Computed values

monoclinic Sn2TeSe3 (space group No. 6), (20-1)-oriented surface, Se-terminated, with Sn and Te beneath, from the bulk band edges by HSE → VBM depth below vacuum 5.5 eV